Simulation summary

We ran r²SCAN+rVV10 on the etch step (*Ge)2GeF2 + HF(g) + H2O(g) → (*Ge)GeF3 + *GeH + H2O(g) (HF breaking the Ge-Ge back bond, with H2O as the proton's relay; once the site has reacted with 1 HF) on (111)-oriented germanium in which every top surface atom carries one H atom (1.25 nm² slab model) (remark: this method missed its lab check on barriers; a lower path may exist) and found that its reaction barrier measured from the adsorbed initial state is 1.83 eV, its saddle-point energy relative to the separated-reactant asymptote is 0.83 eV and its activation energy of the reverse reaction starting from the adsorbed products is 1.19 eV.
We ran rev-vdW-DF2 on the reaction Ir(EtCp)(CO)2* → Ir(cyclo[C(CHCH3)CHCHCHCH])(CO)2* + H* on Ir(111) precovered with 5.6 NH per nm² (lateral cell area: 1.61 nm²) (remark: this method missed its lab check on clean surfaces' barriers; the layer rearranges into a higher form than its reference, and a lower one may exist; an adsorbate's ring lies on the surface, and has nearly left its metal; the layer has a lower arrangement that the search missed; the search may have missed a lower arrangement of the layer) and found that its E_TS − E_IS, with the adsorbed reactant as initial state is 0.73 eV.
We ran optB88-vdW//rev-vdW-DF2 on Rh(acac)3 on Rh(211) with 11.2 preadsorbed B atoms per nm² (1.78 nm² cell, acac: acetylacetonate) (remark: the same calculation in rev-vdW-DF2 missed its lab check on clean surfaces; the surface itself rearranges; the clean surface was searched harder than the layer) and found that its E_ads − E_ads(clean surface), positive if weaker is 0.26 eV.
We ran PBEsol ΔSCF on r²SCAN+rVV10 geometries on an F atom (in F4Mo; bonded to Mo) of reacted MoF6 (split into F4Mo (on Al and N) and 2 × F (on Al)) on clean AlN(10-10) (adsorption density 1.08 nm⁻²) (remark: its lab check passed, but had no case like this; other products may be lower; less sure, as electrons probably drifted into a level that the hole pulls down) and found that its F 1s BE (vs. E_vac of the adsorbate-free surface, one-point calibration to experiment) is 689.70 eV.
When H interstitial in an amorphous In-Hf mixed oxide (In:Hf = 5:1 by moles of metal) (E_F at CBM, ½H2 as reference state, 155-atom structure no. 6) is calculated with HSE06 (relaxed in HSE06) (remark: a learned potential made the glass; not checked against measurements; includes a lasting rearrangement of the glass), the defect formation energy at the lowest-energy site (q = -1, OH beside two trapped electrons) is 0.16 eV.
We ran r²SCAN with HSE06 band edges on substitutional Rh on the Ga site (Rh_{Ga}) in ordered Ga0.75Al0.25P (space group No. 215) (ordered compound, μ_i set to the pure elements) (remark: a lower state may be missing; not checked against measurements) and found that its midgap formation energy is 1.82 eV and its q minimizing the formation energy E_f(q) at E_F = E_g/2 above the VBM is 0.00 e.
When an O atom (bonded to S, and to Zr of the surface) of intact adsorbed MeSO3H on hydroxylated monoclinic ZrO2(-111), with 4.5 bridging OH per nm² (coverage 0.75 per nm²) is calculated with HSE06 ΔSCF on r²SCAN+rVV10 geometries (remark: its lab check passed, but had no case like this; at best metastable, as a reacted form is lower; a bond of the surface opens), the O 1s BE (vs. E_vac of the adsorbate-free surface, one-point calibration to experiment) is 537.16 eV and the O 1s binding energy shift relative to the substrate peak is 2.52 eV.
When the Zr–N complex (Zr_{Al}–N_{O}) in sapphire (alumina) (charge -1, spin 1/2, about C1 symmetry, nucleus: N with 3 Al at 1.83 to 1.92 Å and 1 Zr at 2.06 Å, part of the defect, 2.06 Å from the atom with the most spin) is calculated with r²SCAN on HSE06 geometries (remark: in a test radical the isotropic part was over 25% off the all-electron value), the isotropic hyperfine parameter A_iso of ¹⁴N is -1.60 MHz and the ¹⁴N anisotropic hyperfine constant b (A∥ = a + 2b) is 0.24 MHz.
We ran r²SCAN+rVV10 on an Ar interstitial defect (Ar_{i}) in rock-salt lead selenide (space group No. 225) and found that its r_min(Ar–Pb), charge state q = 0 is 2.98 Å.
We ran r²SCAN with HSE06 band edges on substitutional Co on the Al site (Co_{Al}) in YAG (YAG) (at the 16a Wyckoff position, CN = 6 (O), d_avg = 1.92 Å, Δμ_i = 0 for all exchanged species, referenced to the pure elements) (remark: not checked against measurements) and found that its midgap formation energy is 5.46 eV and its q minimizing the formation energy E_f(q) at E_F = E_g/2 above the VBM is 0.00 e.
When silicon carbide (SiC) (space group No. 186) (wurtzite-type, sheared along [1-100] on (0001) with the remaining stresses relaxed to zero) is calculated with r²SCAN, the interatomic distance of the most elongated Si-C neighbor pair at 0% applied shear strain is 1.897 Å, the interatomic distance of the most elongated Si-C neighbor pair at 1.4% applied shear strain is 1.897 Å, the interatomic distance of the most elongated Si-C neighbor pair at 3.5% applied shear strain is 1.898 Å, the interatomic distance of the most elongated Si-C neighbor pair at 7% applied shear strain is 1.901 Å, the interatomic distance of the most elongated Si-C neighbor pair at 10.5% applied shear strain is 1.907 Å and the interatomic distance of the most elongated Si-C neighbor pair at 14% applied shear strain is 1.915 Å.
When the reaction Si-O + NH3 → Si-NH2 + H-O of one molecule with one Si-O bond in Y2Si2O7 in the amorphous state (at one 1.61 Å bond picked for a low transition state, with the attacked Si bonded to 4 O, and the leaving O to 1 Si and 2 Y at angles of 120° and 130° to the bond, at the transition state) is calculated with r²SCAN+rVV10 (remark: a learned potential made the glass; other bonds change too; the attacked bond doesn't fully break; a higher saddle may lie on the way), the net Bader charge of the silicon atom under attack is 3.20 e, the leaving O Bader charge is -1.45 e, the Bader charge of the nitrogen from the molecule is -1.50 e and the q_Bader(transferred H) is 0.63 e.
We ran rev-vdW-DF2//r²SCAN+rVV10 on the reaction AlCH3(g) + NH2* → NH(AlH(CH3))* (insertion in a surface bond) at a surface In atom on otherwise H-covered InN(0001) (H on three top atoms in four, a neighbouring In bears H, 1.30 nm² cell) (remark: not checked against measurements; its electronic state is in doubt; the path was followed in a higher electronic state; the surface has already gained unpaired spins; the surface rearranged as it relaxed) and found that its pre-reaction adsorption energy, negative when bound is -3.48 eV.
When GaSb (space group F-43m) doped with 5.5×10²⁰ cm⁻³ Hg occupying 3.12% of the Ga sublattice (neutral dopants in a periodic supercell, lattice constants fixed at the undoped r2SCAN+rVV10 values, without SOC) is calculated with LAK on r²SCAN geometries (remark: not checked against measurements), the VBM shift upon doping, with host-core alignment is 0.129 eV, the spectral weight retained by the valence band edge is 93 %, the Hg character at the top of the valence band is 2.8 %, the doping-induced conduction band edge shift (aligned at the host cores) is 0.045 eV, the fraction of spectral weight preserved at the conduction band edge is 97 % and the Hg-projected weight of the conduction-band edge is 0.4 %.
We ran r²SCAN ΔSCF on substitutional B on the Be site (B_{Be}) in wurtzite beryllium oxide (charge -3, atom: Be with 3 O at 1.62 to 1.70 Å, 1 B at 1.77 Å and 2 Be at 2.12 to 2.28 Å, 1.8 Å from the defect) (remark: such values missed their lab check, which had only other elements; functionals differ on Be's initial-state shifts) and found that its initial-state contribution to the Be 1s core-level shift relative to the perfect crystal is -2.47 eV and its screening contribution to the Be 1s binding-energy shift with respect to the pristine crystal is -0.65 eV.
We ran RPBE on r²SCAN geometries on substitutional beryllium on an titanium site in a-TiB2 (mean of the per-site values) (remark: not checked against measurements; a learned potential made the glass; some hops differ from the host atom's; sites were chosen for an easy hop of the host's atom) and found that its energy gained on bringing a Ti vacancy from far away to a neighbouring site is 0.01 eV.